{"compound": "monoclinic HgSnS", "space_group": "P21/m", "system": "V_Sn^{×}", "method": "r2SCAN+rVV10", "net moment change per monovacancy (ΔM_vac) [μB]": 0.00}
{"compound": "rhombohedral Tl3SbS3", "space_group": "R3m", "system": "V_S^{×}", "method": "r2SCAN meta-GGA", "net moment change per monovacancy (ΔM_vac) [μB]": 0.00}